Compound  Space group  Method  Average volume per atom [Å3/atom]
tetragonal RhMgH  P4/mmm, tetragonal  r2SCAN+rVV10  10.9
NbOCl3·H2O  P1  DFT (r2SCAN)  19.8
SrGa2Cl8  I-4  r2SCAN+rVV10  26.5
Ti2Ta3  R-3m  r2SCAN+rVV10  17.6